Computed values

[MS2] tetragonal Ag2HgGeS4 [I-42m, No. 121]: theoretical smallest direct gap = 0.461 eV
[HSE06] tetragonal In5P4As [I-4m2, No. 119]: theoretical band gap = 1.15 eV